ωB97M-V/C-PCM//B3LYP-D4 predicts that the aqueous reaction HCl + Ti(OH)3(OTiF3) → TiF3Cl + Ti(OH)4 (undissociated molecules at 1 mol/L in pure water, no explicit solvent) (remark: checked against only a few measurements) has a ΔG of reaction (25 °C) of 19.0 kJ/mol.

r²SCAN-D4/SMD//B3LYP-D4 predicts that the solution-phase reaction SiF(SiH₃)₃ + NH₃ → HF + Si(NH₂)(SiH₃)₃ (solvent: water) (1 M undissociated species in pure water, implicit solvent only) (remark: checked against only a few measurements; the continuum hydrates HF too weakly) has a ΔG of reaction (25 °C) of 68.8 kJ/mol.

ωB97M-V/C-PCM//B3LYP-D4 predicts that the aqueous reaction HF + SiF(OH)2(SiH3) → SiF2(OH)2 + SiH4 (undissociated molecules at 1 mol/L in pure water, no explicit solvent) (remark: checked against only a few measurements) has a ΔG of reaction (25 °C) of -158.4 kJ/mol.

PBE0-D3(BJ)/SMD//B3LYP-D4 predicts that the aqueous reaction CH3COOH + W(O)2(OH)(OW(O)2(OH)) → W(O)2(OH)(OC(O)(CH3)) + W(O)2(OH)2 (undissociated molecules at 1 mol/L in pure water, no explicit solvent) (remark: checked against only a few measurements) has a ΔG of reaction (25 °C) of 35.3 kJ/mol.

DLPNO-CCSD(T)/CBS//B3LYP-D4 plus ωB97M-V/SMD solvation predicts that the reaction H₃PO₄ + SiBr(SiH₃)₃ → HBr + Si(SiH₃)₃(OP(O)(OH)₂) in water (1 M undissociated species in pure water, implicit solvent only) (remark: checked against only a few measurements) has a ΔG of reaction (25 °C) of 28.7 kJ/mol.

ωB97M-V/SMD//B3LYP-D4 gives the solution-phase reaction HF + In(OH)₂(PH₂)(H₂O) → PH₃ + InF(OH)₂(H₂O) (solvent: water) (1 M undissociated species in pure water, implicit solvent only) (remark: checked against only a few measurements; the continuum hydrates HF too weakly) a ΔG of reaction (25 °C) of -19.4 kJ/mol and a reaction energy (electronic, no ZPE or thermal corrections) of -11.1 kJ/mol.

ωB97M-V/SMD//B3LYP-D4 predicts that the solution reaction HCl + Ge(OH)₃(NHGe(OH)₃) → Ge(OH)₃(NH₂) + GeCl(OH)₃ (solvent: water) (1 M undissociated species in pure water, implicit solvent only) (remark: checked against only a few measurements) has a ΔG of reaction (25 °C) of -48.9 kJ/mol and a reaction energy (electronic, no ZPE or thermal corrections) of -40.7 kJ/mol.

PBE0-D3(BJ)/SMD//B3LYP-D4 predicts that the solution-phase reaction H₂O₂ + Ge(OH)₂(OGeH₃)₂ → Ge(OH)₂(OOH)(OGeH₃) + GeH₃(OH) (solvent: water) (1 M undissociated species in pure water, implicit solvent only) (remark: checked against only a few measurements) has a ΔG of reaction (25 °C) of 15.7 kJ/mol.

ωB97M-V/SMD//B3LYP-D4 gives the solution-phase reaction H₂O₂ + Si(OH)₃(SiH₂OH) → H₂O + Si(OH)₃(OSiH₂OH) (solvent: water) (1 M undissociated species in pure water, implicit solvent only) (remark: checked against only a few measurements) a ΔG of reaction (25 °C) of -582.5 kJ/mol and a reaction energy (electronic, no ZPE or thermal corrections) of -600.9 kJ/mol.

r²SCAN-D4/SMD//B3LYP-D4 gives the aqueous reaction NH2OH + Si(NH2)4 → NH3 + Si(NH2)3(ONH2) (undissociated molecules at 1 mol/L in pure water, no explicit solvent) (remark: checked against only a few measurements) a ΔG of reaction (25 °C) of -40.8 kJ/mol.

DLPNO-CCSD(T)/CBS//B3LYP-D4 plus ωB97M-V/SMD solvation gives the solution-phase reaction SiF(CH₂SiH₃)₃ + H₂O → SiH₃(CH₃) + SiF(OH)(CH₂SiH₃)₂ (solvent: water) (1 M undissociated species in pure water, implicit solvent only) (remark: checked against only a few measurements) a ΔG of reaction (25 °C) of -96.1 kJ/mol.

ωB97M-V/SMD//B3LYP-D4 gives the aqueous reaction H2O + Ga(OH)2(PH2)(H2O) → PH3 + Ga(OH)3(H2O) (undissociated molecules at 1 mol/L in pure water, no explicit solvent) (remark: checked against only a few measurements) a ΔG of reaction (25 °C) of -19.5 kJ/mol and a reaction energy (electronic, no ZPE or thermal corrections) of -0.2 kJ/mol.